{"compound": "Al4P2AsSb", "space_group": "P-42m", "system": "-1.2% uniaxial strain along [110]", "method": "PBE", "lowest zone-centre optic mode frequency (negative when imaginary) [cm⁻¹]": 86.26}
{"compound": "LiC", "space_group": "Immm", "system": "+2% biaxial strain in the (001) plane, other dimensions held", "method": "MACE-MPA-0 (machine-learned potential)", "lowest zone-centre optic mode frequency (negative when imaginary) [cm⁻¹]": 259.4}
{"compound": "CuAlTe2", "space_group": "I-42d", "system": "+2.4% uniaxial strain along [110]", "method": "PBE", "lowest zone-centre optic mode frequency (negative when imaginary) [cm⁻¹]": 57.02}
{"compound": "SnSe2", "space_group": "I-42d", "method": "PBE", "lowest zone-centre optic mode frequency (negative when imaginary) [cm⁻¹]": 34.50}